First-principles data

DFT-PBEsol run on In3P2As (100) (Imm2), 4.2 Å film finished: ionization energy = 5.3 eV
WC run on cadmium aluminum gallium sulfide Cd2AlGa3S8 (C2) (remark: doubtful: it includes the strain energy of another functional's geometry) finished: energy of mixing from CdGa2S4 and CdAl2S4 in the I-4 structure = 0.467 meV/atom
PBE0@PBE run on ordered Hg0.5Zn0.5S (Cm) finished: calculated widest gap near the Fermi level = 2.316 eV, calculated gap between filled and empty levels = 2.316 eV
PET-OMAD-S (machine-learned potential) run on wurtzite cuprous hydride (10-10), 9.8 Å film finished: surface energy = 0.4 J/m2
PET-OMat-S (machine-learned potential) run on Ga2Al3PSb4 (11-20) (R3m), 8.5 Å film finished: surface energy = 0.5 J/m2
DFT-PBE run on intermetallic Co3Ag (I4/mmm) finished: volume = 13 Å³/atom
DFT-r2SCAN run on Sn3SeTe2 (P-3m1), chlorine-for-selenium substitution, 1 in 4 (remark: doubtful: the moment doesn't fit the electron count, so bands are partly filled on this k-mesh) finished: net spin moment of the cell = 0.555 μB, largest spin moment on one atom = 0.035 μB
DFT-PBEsol run on ordered Hf0.2Zr0.8 (P-6m2) finished: energy of formation = 0.0 eV/atom